{"compound": "4H-SiC", "system": "chlorine–hydrogen complex (Cl_{C}–Hᵢ), 4H polytype, charge +2, on the C site with 4 Si at 1.89 Å, atom: Cl with 4 Si at 2.25 to 2.49 Å, part of the defect", "method": "HSE06 ΔSCF on r²SCAN geometries", "remark": "such values missed their lab check, which had only other elements", "core-level Cl 2p binding-energy shift (relative to Cl on C's site at charge +3) [eV]": -0.68}